Task: estimate the PBEsol result for the band of the symmetric C-H stretch of CH3 bonded to Si (2 modes per cell) at the reacting site after the step O-H* + SiMe3(OEt) → O-SiMe2(OEt)* + CH4 on amorphous SiO2 with 4.1 OH per nm² (1.5 nm² cell) (remark: not checked against measurements; one small patch, and a learned potential made the glass; the product may have lower forms; rough, from few k-points).
Answer: IR band intensity per simulation cell (sum over both field directions parallel to the surface) 12 km/mol

Task: estimate the PBEsol result for the band of the rock of GeH2 bonded to Ge (mixed with the wag of H bonded to Ge and Si; rock of GeH2 bonded to two Ge; one mode per cell) at the reacting site after the step Ge2H6(g) → Ge2H5* + H* (at the two atoms of one dimer (bare Si and bare Ge)) on pristine Si(001)(2×1) (2.4 nm² surface cell) (remark: not checked against measurements; the product may have lower forms; rough, from few k-points).
Answer: IR band intensity per simulation cell (sum over both field directions parallel to the surface) 90 km/mol

Q: What does PBEsol give for the band of the less bonded N-H stretch of hydrogen-bonded NH2 bonded to Hf and Si (one mode per cell) at the reacting site before the step N-H* + N-HfCl3* → (N)2HfCl2* + HCl (earlier: HfCl4 binds at N-H and loses Cl as HCl) on NH2/NH-terminated β-Si3N4(0001) (6.0 NH2 nm⁻², 6.0 NH nm⁻²) (1.5 nm² surface cell) (remark: not checked against measurements; rough, from few k-points)?
A: The IR band intensity per simulation cell (sum over both field directions parallel to the surface) is 34 km/mol.